Cs$_{5}$Cl$_{4}$I (P4/mmm) / PET-MAD-S 1.6 (machine-learned potential) / elastic stiffness c44: 5.38 GPa
AlBNSb (P-6m2) / rVV10 (remark: doubtful: it relaxed to a cell whose proportions differ from the given one's by over 8%) / elastic stiffness c44: 9.18 GPa / Poisson's ratio from the Hill-averaged bulk and shear moduli: 0.254
HfSiC$_{2}$ (P6$_{3}$mc) / MACE-MPA-0 (machine-learned potential) (remark: doubtful: it relaxed to a cell whose proportions differ from the given one's by over 8%) / elastic stiffness c44: 45.53 GPa
Pt2Ga3Sn (R3m) / PET-MAD-S 1.6 (machine-learned potential) / elastic stiffness c44: 16.97 GPa
Li2Cu2SeTe (P4mm) / PET-OMAD-S (machine-learned potential) / elastic stiffness c44: 17.65 GPa / Poisson's ratio from the Hill-averaged bulk and shear moduli: 0.320 / longitudinal sound speed in the polycrystalline material: 3.527 km s⁻¹ / v$_{t}$ (polycrystal): 1.815 km s⁻¹ / Debye characteristic temperature from elastic data: 235.2 K
GaAlP$_{2}$ (P3m1), at the lattice parameters of GaAlAs$_{2}$ / PET-MAD-S 1.6+D3(BJ) (machine-learned potential) / elastic stiffness c44: 38.51 GPa / Poisson's ratio from the Hill-averaged bulk and shear moduli: 0.164 / longitudinal sound speed in the polycrystalline material: 6.197 km s⁻¹ / v$_{t}$ (polycrystal): 3.930 km s⁻¹ / Debye characteristic temperature from elastic data: 455.5 K
GeSSe (P3m1) / PBE+D3(BJ) / elastic stiffness c44: 10.95 GPa
Mg$_{2}$STe (R3m) / MACE-MPA-0 (machine-learned potential) / elastic stiffness c44: 13.09 GPa / Poisson's ratio from the Hill-averaged bulk and shear moduli: 0.348 / longitudinal sound speed in the polycrystalline material: 4.725 km s⁻¹ / v$_{t}$ (polycrystal): 2.279 km s⁻¹ / Debye characteristic temperature from elastic data: 249.1 K
Cd$_{2}$SnGeO$_{6}$ (R3), at the lattice parameters of Zn$_{2}$SnGeO$_{6}$ / SevenNet-l3i5+D3(BJ) (machine-learned potential) / elastic stiffness c44: 64.55 GPa
HfIr3 (Pm-3m) / DFT-PBE / elastic stiffness c44: 207.8 GPa / Poisson's ratio from the Hill-averaged bulk and shear moduli: 0.266 / longitudinal sound speed in the polycrystalline material: 4.929 km s⁻¹ / v$_{t}$ (polycrystal): 2.781 km s⁻¹ / Debye characteristic temperature from elastic data: 368.9 K
TaTe$_{4}$ (P4/mcc) / DFT-PBEsol (remark: doubtful: differences from other cells or methods may come from unequal k-meshes, smearings or other settings) / elastic stiffness c44: 11.08 GPa
MgCdZn2O4 (P3m1) / SevenNet-l3i5 (machine-learned potential) / elastic stiffness c44: 25.98 GPa
AlGaBi2 (P3m1) / PET-OMat-S (machine-learned potential) / elastic stiffness c44: 16.64 GPa / Poisson's ratio from the Hill-averaged bulk and shear moduli: 0.267 / longitudinal sound speed in the polycrystalline material: 3.132 km s⁻¹ / v$_{t}$ (polycrystal): 1.766 km s⁻¹ / Debye characteristic temperature from elastic data: 180.9 K
MnFe$_{2}$Pd (P-6m2) / MACE-MPA-0 (machine-learned potential) / elastic stiffness c44: 36.46 GPa / Poisson's ratio from the Hill-averaged bulk and shear moduli: 0.335 / longitudinal sound speed in the polycrystalline material: 4.617 km s⁻¹ / v$_{t}$ (polycrystal): 2.299 km s⁻¹ / Debye characteristic temperature from elastic data: 331.0 K
PbZnSeTe (R3m) / PET-OMAD-S (machine-learned potential) / elastic stiffness c44: 24.92 GPa / Poisson's ratio from the Hill-averaged bulk and shear moduli: 0.333 / longitudinal sound speed in the polycrystalline material: 3.198 km s⁻¹ / v$_{t}$ (polycrystal): 1.600 km s⁻¹ / Debye characteristic temperature from elastic data: 182.3 K
InZrCN (P4/mmm) / SevenNet-0 (machine-learned potential) / elastic stiffness c44: 86.29 GPa / Poisson's ratio from the Hill-averaged bulk and shear moduli: 0.290 / longitudinal sound speed in the polycrystalline material: 6.784 km s⁻¹ / v$_{t}$ (polycrystal): 3.692 km s⁻¹ / Debye characteristic temperature from elastic data: 522.4 K
Hg6S3Te2Se (P31m) / Stillinger-Weber (force field) / elastic stiffness c44: 17.16 GPa / Poisson's ratio from the Hill-averaged bulk and shear moduli: 0.353 / longitudinal sound speed in the polycrystalline material: 3.116 km s⁻¹ / v$_{t}$ (polycrystal): 1.485 km s⁻¹ / Debye characteristic temperature from elastic data: 163.4 K
ZrPtGe (F-43m) / DFT-PBEsol / elastic stiffness c44: 79.11 GPa / Poisson's ratio from the Hill-averaged bulk and shear moduli: 0.320 / longitudinal sound speed in the polycrystalline material: 4.868 km s⁻¹ / v$_{t}$ (polycrystal): 2.507 km s⁻¹ / Debye characteristic temperature from elastic data: 312.1 K
Au (Fm-3m) / DFT (LDA) / elastic stiffness c44: 38.32 GPa / Poisson's ratio from the Hill-averaged bulk and shear moduli: 0.438 / longitudinal sound speed in the polycrystalline material: 3.423 km s⁻¹ / v$_{t}$ (polycrystal): 1.134 km s⁻¹ / Debye characteristic temperature from elastic data: 150.8 K [observed: C44 = 42 GPa (cubic, single crystal, 296.5 K), Poisson's ratio = 0.422 (polycrystal, 291 K, worked), longitudinal speed of sound = 3240 m/s (293 K, hard-drawn), transverse speed of sound = 1.2 km/s (approximate), Debye temperature = 165 K (low-temperature value)]
SiSSe (P3m1) / PET-OMat-S+D3(BJ) (machine-learned potential) / elastic stiffness c44: 9.64 GPa / Poisson's ratio from the Hill-averaged bulk and shear moduli: 0.284
Pb$_{3}$SnSeTe$_{3}$ (P4/mmm) / DFT (LDA) / elastic stiffness c44: 17.37 GPa / Poisson's ratio from the Hill-averaged bulk and shear moduli: 0.245 / longitudinal sound speed in the polycrystalline material: 3.374 km s⁻¹ / v$_{t}$ (polycrystal): 1.960 km s⁻¹ / Debye characteristic temperature from elastic data: 207.4 K
LiCu$_{2}$H$_{6}$ (P321) / PET-OMat-S (machine-learned potential) / elastic stiffness c44: 24.17 GPa / Poisson's ratio from the Hill-averaged bulk and shear moduli: 0.259 / longitudinal sound speed in the polycrystalline material: 5.375 km s⁻¹ / v$_{t}$ (polycrystal): 3.067 km s⁻¹ / Debye characteristic temperature from elastic data: 528.2 K
SnSi$_{3}$ (P-4m2), at the lattice parameters of GeSi$_{3}$ / MACE-MPA-0 (machine-learned potential) / elastic stiffness c44: 24.22 GPa
B2 AgCd / DFT-r2SCAN / elastic stiffness c44: 52.74 GPa / Poisson's ratio from the Hill-averaged bulk and shear moduli: 0.392